First-principles data

## tetragonal lanthanum cobalt indium boride (LaCo$_{2}$In$_{2}$B) (P4/mmm)
r2SCAN results
frequency of the lowest Γ-point optical mode (negative values denote imaginary frequencies): 90.12 1/cm

## rhombohedral Mo$_{2}$Ru$_{4}$AgAl intermetallic (R$\bar{3}$m)
r2SCAN results
frequency of the lowest Γ-point optical mode (negative values denote imaginary frequencies): 122.4 1/cm